Formula & Symmetry & System & Method & Remark & Result \\
\hline
Sc5SbTe4 & I4/m & - & r2SCAN & - & volume 25.5 Å³/atom \\
InAlS2 & Ima2 & - & PET-MAD-S 1.6 (machine-learned potential) & without LO-TO splitting & highest zone-center phonon frequency 475 cm-1 \\
monoclinic CuSO$_4$ & P2$_1$/m, No. 11 & - & HLE17 & not the ground state & net magnetic moment 0.17 μB/atom \\
WC-type WN & - & Ni-for-W substitution, 1 in 18 & PBEsol & - & density of states within about 0.4 eV of the Fermi level 0.435 states/eV per atom \\
FeSi-type OsSi & P2$_1$3, No. 198 & - & G0W0+BSE & - & median energy of the optical transitions 3.580 eV \\
monoclinic BaSrAl$_2$Nb$_2$O$_{10}$ & C2, No. 5 & - & r2SCAN & doubtful & mean electron effective mass 1.60 m_e \\
(10$\bar{1}$1) rhombohedral Li$_2$CaAg$_2$As$_2$ surface & R$\bar{3}$m, No. 166 & 7.5 Å film & SCAN+rVV10 & - & ionization energy 3.63 eV \\
orthorhombic YSc$_2$AlN$_4$ & Cmmm, No. 65 & P-for-N substitution (next to 1 Al, 4 Sc and 1 Y), 1 in 16 & PBEsol & - & substitution energy 3.16 eV \\
(101) tetragonal LaNi$_4$Ge$_2$ surface & I4/mcm, No. 140 & 7.8 Å film & HSE06 & doubtful: it includes the strain energy of another functional's geometry & surface energy 1.49 J/m2 \\
Pt5AgSi & P4/mmm & As substituting for Si, 1 in 4 & optB86b-vdW & - & density of states within about 0.4 eV of the Fermi level 0.729 states/eV per atom \\
HfNbZn2 & P4/mmm & Ti substituting for Hf, 1 in 8 & r2SCAN+SOC & doubtful: it includes the strain energy of another functional's geometry & substitution energy -0.07 eV \\
(010) monoclinic HgZn$_2$Se$_3$ surface & Cc, No. 9 & 12.3 Å film & HSE06 & - & theoretical band gap 1.93 eV \\